Li4Sn in C2/m by r2SCAN+rVV10 => density 2.73 g/cm3, E_coh per atom 2.37 eV per atom, DOS at E_F 0.192 per eV per atom
rhombohedral NaSr6O6F in R-3, no. 148 by GGA-PBEsol => density 4.74 g/cm3
LiFeIr3Al in P3m1, (11-20) surface by r²SCAN => electron work function 4.74 eV
tetragonal Sr3Ir8PbGe6Si2 in P4mm, no. 99 by r²SCAN => calculated band-gap energy 0.00 eV
Sr2BeS3 in Pnma, V on Sr's site by the study of a defect (r2SCAN, against HSE06's band edges) => ΔH_f of the defect at E_F = E_VBM + E_g/2 in its most favorable growth limit 1.04 eV
orthorhombic OsAsP in Pmn21, no. 31 by the study of doping limits (r2SCAN, against HSE06's band edges) => VBM-referenced Fermi energy at the hole-doping limit -0.34 eV, n-type doping limit below the conduction band minimum -0.27 eV
orthorhombic zinc platinum ruthenium oxide Zn2PtRu3O12 in Cmmm, no. 65 by r²SCAN => formation energy per atom -1.05 eV per atom
tetragonal sodium hafnium aluminum silicide NaHf2Al7Si in P4/nmm, no. 129 by r²SCAN => formation energy per atom -0.28 eV per atom
hexagonal lithium magnesium nickel oxide Li2MgNi3O8 in P63mc, no. 186 by r²SCAN => density 4.42 g/cm3, energy relative to competing phases 54 meV per atom, E_coh per atom 4.50 eV per atom
orthorhombic zinc beryllium telluride ZnBeTe2 in Pna21, no. 33 by HSE06+D3 => magnetic moment 0.00 μB per atom
cubic Na2Sn2(SO4)3 in I213, no. 199 by GGA-PBEsol (remark: with most of the surface rearranged) => ⟨γ⟩_Wulff 0.29 J/m2, Wulff shape flatness 1, particle elongation (Gibbs–Wulff construction) 1, ECS sphericity 0.94, 5 nm particle formation energy -1.577 eV per atom
Tm4GaTe3 in P2/c by GGA-PBEsol => density 8.86 g/cm3, energy relative to competing phases 10 meV per atom, DOS at E_F 0.30 per eV per atom